Computed values

With LAK on r2SCAN geometries, we obtain for an In atom (bonded to 6 O; 3.50 Å from the defect) at an O vacancy (charge +2; the missing O was bonded to 3 In; nearest metals In at 2.4 Å, In at 2.5 Å, Zn at 2.8 Å, In at 3.2 Å and In at 3.4 Å) in amorphous In-Zn oxide (In:Zn = 2:1) (remark: such values missed their lab check, which had only other elements; a learned potential made the glass) a quadrupole coupling C_Q of ¹¹⁵In of -280 MHz.
Calculations on an In atom (bonded to 7 O; to 6 O without the defect; 3.50 Å from the defect) at interstitial H (charge -1; as a hydroxyl; nearest metals In at 2.5 Å, Ga at 2.7 Å, In at 2.8 Å, In at 2.8 Å and Ga at 2.9 Å) in amorphous InGaO_x (In/Ga = 2/1) with LAK on r2SCAN geometries (remark: such values missed their lab check, which had only other elements; a learned potential made the glass; it may ionize in a larger cell; metals trap two of the electrons, and in HSE06 such forms are almost never as stable as charge +1; includes a lasting rearrangement of the glass) yield a quadrupole coupling C_Q of ¹¹⁵In of 171 MHz.